compound & case & functional & remark & ¹⁷O quadrupolar coupling constant C_Q [MHz] \\
\hline
low-density amorphous structure of InGaZnO$_4$ at 5.53 grams per cubic centimetre & O atom (bonded to 1 In, 1 Ga and 1 Zn; 3.86 Å from the defect) at interstitial H (charge -1; as H on metal; nearest metals Zn at 1.7 Å, In at 1.9 Å, Zn at 3.0 Å, Ga at 3.3 Å and Ga at 3.5 Å) & HSE06 on r²SCAN geometries & such values missed their lab check; a learned potential made the glass; usually not the lowest form at this charge & 5.36 \\